First-principles data

| formula | space group | case | theory | remark | change in the relaxed work of separation per Re atom (its segregation energy from the crystal to the new surface, negative if it embrittles) [eV] | relative change in the relaxed work of separation (from the pure crystal's) [%] |
|---|---|---|---|---|---|---|
| Co | P63/mmc | decohesion at a (0001) layer of rhenium atoms substituting for cobalt, Re areal density 4.78 nm⁻², i.e. 1 per 4 in-plane primitive cells, uncharged cell, interlayer spacing 1.98 Å at the cut | r2SCAN+rVV10 on rescaled PBEsol geometries | the same calculation in PBEsol missed its lab check | 0.34 | 5.0 |